Simulation summary

Q: What does PBE+D3(BJ) give for a two-dimensional structure of 1T-TiSe2 (1-layer-thick film)?
A: The electron work function is 5.3 eV.

Q: What does DFT-PBE give for a Ba-for-K substitution in NiKPS4 (#136) (1 out of 4)?
A: The net spin magnetisation per cell is 1 μB and the highest spin moment of any atom is 0.284 μB.

Task: estimate the WC result for ZrTi2CN2 (#156).
Answer: average DOS within approximately ±0.4 eV of the Fermi level 0.364 states/eV per atom

Task: estimate the WC result for a neutral vacancy on the N sublattice (next to 3 Ga and 3 Y) in GaScYN3 (#156) (24-atom supercell at -3% equibiaxial strain parallel to (0001), pure elements as reservoirs) (remark: doubtful: it includes the strain energy of another functional's geometry).
Answer: energy of formation 2.9 eV

Task: estimate the DFT-PBEsol result for the (100) surface of LaSi2TaO8 (I-4m2) (10.3 Å film).
Answer: valence band maximum below the vacuum level 7.0 eV

Q: What does DFT-PBE give for a neutral vacancy on the Rh sublattice in AlRhRu (#107) (periodic cell with 27 atoms)?
A: The mean outward displacement of first-shell atoms from the defect site is -0.013 Å and the largest host-atom relaxation distance is 0.117 Å.

Q: What does DFT-r2SCAN give for CrB-type VB?
A: The average DOS within approximately ±0.2 eV of the Fermi level is 0.289 states/eV per atom and the average electron speed at the Fermi level is 4.028 10⁵ m/s.

Q: What does r2SCAN+D3(BJ) give for ordered WAsI0.5Br0.5 (#6)?
A: The calculated VBM–CBM gap is 0.0 eV.

Q: What does DFT-PBEsol give for a neutral vacancy on the Al sublattice in SC16 AlAs (periodic cell with 32 atoms)?
A: The mean outward displacement of first-shell atoms from the defect site is -0.060 Å and the largest host-atom relaxation distance is 0.390 Å.

Q: What does DFT-PBE give for a (1 1 0)-oriented surface of β-NiH (film 21.1 angstroms in thickness) (remark: doubtful)?
A: The average DOS within approximately ±0.2 eV of the Fermi level is 0.485 states/eV per atom.

Task: estimate the DFT-PBE result for YGaAlN3 (Cc).
Answer: volume 13 A^3/atom

Task: estimate the revPBE result for a (1 1 0)-oriented surface of HfSnO4 (#109) (film 7.3 angstroms in thickness) (remark: doubtful: it includes the strain energy of another functional's geometry).
Answer: surface energy σ 1.0 J/m2